Computed values

[r²SCAN] W3Ni4Pt2 (Immm): ρ = 16.41 g/cm3, cohesive energy = 6.13 eV per atom, N(EF) = 0.58 per eV per atom
[r2SCAN+rVV10] KSc2O2N (P-3m1): ρ = 3.80 g/cm3, signed distance to the hull of all other phases (positive above) = 2 meV atom⁻¹, cohesive energy = 6.12 eV per atom
[r2SCAN+rVV10] InSbO2F4 (P2_1/c): ρ = 5.82 g/cm3, signed distance to the hull of all other phases (positive above) = 116 meV atom⁻¹, cohesive energy = 4.04 eV per atom
[r²SCAN] Ta12C7 (P31m): ρ = 14.81 g/cm3, signed distance to the hull of all other phases (positive above) = 77 meV atom⁻¹, cohesive energy = 8.46 eV per atom, N(EF) = 0.42 per eV per atom
[r²SCAN] La7Sc8ThO24 (P-1): ρ = 6.06 g/cm3, signed distance to the hull of all other phases (positive above) = 29 meV atom⁻¹, cohesive energy = 7.15 eV per atom, N(EF) = 0.22 per eV per atom
[r²SCAN] cubic Laves phase ScAl2: ρ = 3.05 g/cm3, signed distance to the hull of all other phases (positive above) = -51 meV atom⁻¹, cohesive energy = 4.27 eV per atom, N(EF) = 0.57 per eV per atom; vs measured: density = 3.017 g/cm³ (X-ray density)
[r²SCAN] LaNiIr (Imma): ρ = 12.26 g/cm3, signed distance to the hull of all other phases (positive above) = 5 meV atom⁻¹, cohesive energy = 5.80 eV per atom, N(EF) = 0.67 per eV per atom
[r²SCAN] Ca2HfRh4Al (I4/mmm): ρ = 8.37 g/cm3, signed distance to the hull of all other phases (positive above) = 47 meV atom⁻¹, cohesive energy = 5.22 eV per atom, N(EF) = 0.34 per eV per atom
[r²SCAN] Hf3Zr4TaC4N4 (I4/mmm): ρ = 10.18 g/cm3, signed distance to the hull of all other phases (positive above) = 21 meV atom⁻¹, cohesive energy = 7.70 eV per atom, N(EF) = 0.25 per eV per atom
[PBEsol] Pd5Hg2Ge (P4/mmm): ρ = 13.28 g/cm3, signed distance to the hull of all other phases (positive above) = 59 meV atom⁻¹, N(EF) = 0.20 per eV per atom
[r²SCAN] CrPt4Ga2 (Pnma): ρ = 15.57 g/cm3, signed distance to the hull of all other phases (positive above) = 46 meV atom⁻¹, cohesive energy = 5.10 eV per atom, N(EF) = 0.33 per eV per atom
[PBEsol] MnAuO2 (C2/m): ρ = 9.71 g/cm3, signed distance to the hull of all other phases (positive above) = 259 meV atom⁻¹
[r2SCAN+rVV10] Rb3Li3Zn3TeS5 (Imm2): ρ = 3.75 g/cm3, signed distance to the hull of all other phases (positive above) = 19 meV atom⁻¹, cohesive energy = 3.28 eV per atom
[r²SCAN] Ba39RuO40 (P4/m): ρ = 6.01 g/cm3, signed distance to the hull of all other phases (positive above) = 43 meV atom⁻¹, cohesive energy = 5.17 eV per atom
[r²SCAN] Al4GeO8 (C2/m): ρ = 3.99 g/cm3, signed distance to the hull of all other phases (positive above) = 16 meV atom⁻¹, cohesive energy = 6.11 eV per atom; vs measured: Al4GeO8 (phase not stated): density = 3.63 g/cm³
[r²SCAN] Ti20Ga9Sn6 (P6_3/mcm): ρ = 6.32 g/cm3, signed distance to the hull of all other phases (positive above) = 31 meV atom⁻¹, cohesive energy = 4.44 eV per atom, N(EF) = 0.55 per eV per atom